[PET-OMat-S (machine-learned potential)] monoclinic Ir4Rh2NiAl7 (C2/m): arithmetic mean of the Voigt and Reuss shear moduli = 66.99 GPa, Young's modulus (Voigt–Reuss–Hill average) = 181.1 GPa, Poisson's ratio (Hill) = 0.352, isotropic aggregate VP = 5.220 km s⁻¹, transverse wave speed cT in a polycrystalline solid = 2.496 km s⁻¹, Debye temperature (elastic) = 351.1 K
[LDA] Cs2NaBi (P63/mmc): arithmetic mean of the Voigt and Reuss shear moduli = 8.88 GPa, Young's modulus (Voigt–Reuss–Hill average) = 22.51 GPa, elastic stiffness coefficient c11 = 28.11 GPa, elastic stiffness coefficient c12 = 10.54 GPa, elastic stiffness coefficient c13 = 10.09 GPa, elastic stiffness coefficient c33 = 27.76 GPa
[PET-OMat-S (machine-learned potential)] tetragonal Mn3SiTe4 (I-42m) (remark: not the ground state): arithmetic mean of the Voigt and Reuss shear moduli = 12.93 GPa, Young's modulus (Voigt–Reuss–Hill average) = 34.14 GPa, elastic stiffness coefficient c11 = 47.49 GPa, elastic stiffness coefficient c12 = 23.84 GPa, elastic stiffness coefficient c13 = 23.71 GPa, elastic stiffness coefficient c33 = 47.06 GPa
[PBEsol] hexagonal RbKNaAs (P6_3mc): arithmetic mean of the Voigt and Reuss shear moduli = 9.67 GPa, Young's modulus (Voigt–Reuss–Hill average) = 24.11 GPa, elastic stiffness coefficient c11 = 32.71 GPa, elastic stiffness coefficient c12 = 10.94 GPa, elastic stiffness coefficient c13 = 8.99 GPa
[MACE-MPA-0 (machine-learned potential)] hexagonal HfTiAl (P6_3/mmc): arithmetic mean of the Voigt and Reuss shear moduli = 64.18 GPa, Young's modulus (Voigt–Reuss–Hill average) = 165.9 GPa, elastic stiffness coefficient c11 = 214.5 GPa, elastic stiffness coefficient c12 = 120.2 GPa, elastic stiffness coefficient c13 = 58.41 GPa, elastic stiffness coefficient c33 = 297.8 GPa
[PET-MAD-S 1.6+D3(BJ) (machine-learned potential)] trigonal TeAsI (P3m1): arithmetic mean of the Voigt and Reuss shear moduli = 14.43 GPa, Young's modulus (Voigt–Reuss–Hill average) = 35.78 GPa, elastic stiffness coefficient c11 = 58.66 GPa, elastic stiffness coefficient c12 = 16.97 GPa, elastic stiffness coefficient c13 = 9.43 GPa, elastic stiffness coefficient c33 = 30.35 GPa
[PET-OMat-S (machine-learned potential)] rhombohedral Zr2Ta3Cr (R-3m): arithmetic mean of the Voigt and Reuss shear moduli = 44.27 GPa, Young's modulus (Voigt–Reuss–Hill average) = 120.5 GPa, elastic stiffness coefficient c11 = 213.4 GPa, elastic stiffness coefficient c12 = 117.5 GPa, elastic stiffness coefficient c13 = 110.5 GPa, elastic stiffness coefficient c33 = 204.1 GPa
[SevenNet-l3i5 (machine-learned potential)] Mn3Pb3Se5Te (P3m1): arithmetic mean of the Voigt and Reuss shear moduli = 20.17 GPa, Young's modulus (Voigt–Reuss–Hill average) = 53.45 GPa, elastic stiffness coefficient c11 = 69.65 GPa, elastic stiffness coefficient c12 = 39.29 GPa, elastic stiffness coefficient c13 = 38.77 GPa, elastic stiffness coefficient c33 = 87.21 GPa
[EAM (force field)] cubic Mg2Ni (Fm-3m): arithmetic mean of the Voigt and Reuss shear moduli = 5.20 GPa, Young's modulus (Voigt–Reuss–Hill average) = 15.02 GPa, elastic stiffness coefficient c11 = 58.94 GPa, elastic stiffness coefficient c12 = 38.60 GPa, elastic stiffness coefficient c44 = 3.20 GPa, Poisson's ratio (Hill) = 0.445
[MACE-MPA-0+D3(BJ) (machine-learned potential)] monoclinic BeCuGaS3 (Cc): arithmetic mean of the Voigt and Reuss shear moduli = 38.32 GPa, Young's modulus (Voigt–Reuss–Hill average) = 99.99 GPa, Poisson's ratio (Hill) = 0.305, isotropic aggregate VP = 5.886 km s⁻¹, transverse wave speed cT in a polycrystalline solid = 3.120 km s⁻¹, Debye temperature (elastic) = 405.6 K
[SevenNet-0 (machine-learned potential)] orthorhombic Co3Pt5 (Pmm2): arithmetic mean of the Voigt and Reuss shear moduli = 46.62 GPa, Young's modulus (Voigt–Reuss–Hill average) = 130.0 GPa, Poisson's ratio (Hill) = 0.394, isotropic aggregate VP = 3.997 km s⁻¹, transverse wave speed cT in a polycrystalline solid = 1.671 km s⁻¹, Debye temperature (elastic) = 231.7 K
[SevenNet-l3i5 (machine-learned potential)] Ru3Si4 (C2/m): arithmetic mean of the Voigt and Reuss shear moduli = 36.49 GPa, Young's modulus (Voigt–Reuss–Hill average) = 101.5 GPa, Poisson's ratio (Hill) = 0.391, isotropic aggregate VP = 5.480 km s⁻¹, transverse wave speed cT in a polycrystalline solid = 2.318 km s⁻¹, Debye temperature (elastic) = 319.9 K
[PET-OMat-S (machine-learned potential)] rhombohedral Zr2Ti2W3N7 (R3m): arithmetic mean of the Voigt and Reuss shear moduli = 102.6 GPa, Young's modulus (Voigt–Reuss–Hill average) = 274.9 GPa, elastic stiffness coefficient c11 = 396.8 GPa, elastic stiffness coefficient c12 = 193.3 GPa, elastic stiffness coefficient c13 = 254.1 GPa, elastic stiffness coefficient c33 = 376.6 GPa
[MACE-MPA-0 (machine-learned potential)] orthorhombic Au2Cu3NiGa2 (Amm2): arithmetic mean of the Voigt and Reuss shear moduli = 29.95 GPa, Young's modulus (Voigt–Reuss–Hill average) = 83.18 GPa, Poisson's ratio (Hill) = 0.389, isotropic aggregate VP = 3.804 km s⁻¹, transverse wave speed cT in a polycrystalline solid = 1.624 km s⁻¹, Debye temperature (elastic) = 225.1 K
[MACE-MPA-0 (machine-learned potential)] orthorhombic Co5Au (Cmmm): arithmetic mean of the Voigt and Reuss shear moduli = 88.49 GPa, Young's modulus (Voigt–Reuss–Hill average) = 228.1 GPa, Poisson's ratio (Hill) = 0.289, isotropic aggregate VP = 5.161 km s⁻¹, transverse wave speed cT in a polycrystalline solid = 2.813 km s⁻¹, Debye temperature (elastic) = 406.1 K
[SevenNet-l3i5 (machine-learned potential)] orthorhombic Zr2Cr2CN3 (Imm2): arithmetic mean of the Voigt and Reuss shear moduli = 62.63 GPa, Young's modulus (Voigt–Reuss–Hill average) = 170.7 GPa, Poisson's ratio (Hill) = 0.363, isotropic aggregate VP = 6.663 km s⁻¹, transverse wave speed cT in a polycrystalline solid = 3.092 km s⁻¹, Debye temperature (elastic) = 469.2 K